Calculated properties

Formula	Space group	Method	Remark	Result
C10H8Br2CdI2N2	P21/c, monoclinic	DFT-HSE06	-	calculated smallest direct gap 3.86 eV; calculated energy gap including spin-orbit interaction 3.54 eV; calculated direct band gap with SOC 3.76 eV
Cs2In6Ge3Te14	P-3m1	DFT-HSE06	-	calculated smallest direct gap 1.42 eV; calculated energy gap including spin-orbit interaction 1.13 eV; calculated direct band gap with SOC 1.26 eV
BaDyFe4O7	P21	r²SCAN+U	4f levels left out	calculated smallest direct gap 1.78 eV
KTlMgF4	I4mm, tetragonal	DFT-HSE06	-	calculated smallest direct gap 5.13 eV; calculated energy gap including spin-orbit interaction 4.88 eV; calculated direct band gap with SOC 4.88 eV